DFT results

| Formula | Symmetry | Method | V/N [Å³/atom] |
|---|---|---|---|
| CrPbS2 | R-3m, #166 | GGA-PBEsol | 21.1 |